| Crystal | Symmetry | System | Functional | Remark | Result |
|---|---|---|---|---|---|
| NbVW2 | No. 216 | Fe dopant on a W site (next to 4 V and 4 W), doped with 12.5% iron | r²SCAN+rVV10 | - | density of states N(E) averaged over approximately EF ± 0.4 eV 0.677 states/eV per atom |
| Cu2HgSiSeTe3(010) slab | No. 8 | film thickness 8.5 Å | LDA | doubtful: it includes the strain energy of another functional's geometry | E_surf 0.57 J m-2 |